| Formula | Space group | System | Functional | Formation energy [eV] |
|---|---|---|---|---|
| Bi6Te5Se | No. 156 | neutral vacant Bi site (site 6 of 6), 36-atom cell, from the pure elements | PBE+D3(BJ) | 1.59 |